Computed values

Na2Be2AsP (space group Imma) by LDA (VWN) (remark: doubtful: it includes the strain energy of another functional's geometry) => E_mix (ref. NaBeP and NaBeAs, both P4/nmm) 0.963 meV per atom